| formula | system | functional | remark | result |
|---|---|---|---|---|
| Ir(111), with a quarter layer of O in fcc hollows (2×2) | band of the bend of CH bonded to two C, Ir and Pt (mixed with the rock of CH2 bonded to C and Ir; the 4th highest in wavenumber of 4 such; 2 modes per cell) at the reacting site after the step Pt(MeCp)Me3 → C9H15Pt* + H* (Pt(MeCp)Me3 dissociates at a C-H bond of the ring's methyl), 1.0 nm² cell | DFT-PBEsol | such values missed their lab check in r2SCAN+rVV10; the product may have lower forms | ω_harm (intensity-weighted mean) 735 cm-1 |
| Si–O bond rupture in Si(OH)3-OH on reaction with H3PO4 in aqueous medium | extra explicit waters: 6, etchant: 1 M, mechanism: associative | r²SCAN-D4/SMD//B3LYP-D4 | this method missed its lab check | overall free-energy barrier ΔG‡ (25 °C, largest climb from the reactants or any earlier minimum) 58.9 kJ/mol; per-bond log10 TST rate (rate in s⁻¹) for 1 M etchant at T = 25 °C 2.5 |
| 4-layer stack of H-MoTe2 in AbA BaB AbA BaB stacking | sites labeled bottom to top, uppercase for anions and lowercase for cations | optB86b-vdW | not checked against measurements; sensitive to the choice of valence shells | E_b per interface 26.14 meV Å⁻² |
| β-Si3N4(10-10) with 4.5 NH2 and 4.5 NH per nm² | etch step (*N)SiF3 + HF(g) + NH3(g) → *NH + NH3(g) + SiF4(g) (HF breaking the last Si-N back bond, with NH3 as the proton's relay; once the site has reacted with 2 HF; the site also has a dative bond to *NH2), 1.32 nm² cell | r²SCAN+rVV10 | not checked against measurements | E_coads (both molecules before reaction, negative when bound) -1.55 eV; overall reaction energy (isolated reactants to isolated products) -0.40 eV; ΔE (separated reactants → adsorbed products) -2.06 eV; E(both gaseous products desorbed) − E(both adsorbed) 1.66 eV |